Simulation summary

formula & symmetry & method & result \\
\hline
(010) V$_{3}$Co$_{2}$B$_{4}$ surface & Immm & r²SCAN & work function 4.3 eV \\
CuGaCl4 & P-42c & r2SCAN+rVV10 & density 3.23 g/cm³; energy above competing phases -34 meV/atom; cohesive energy 3.22 eV/atom \\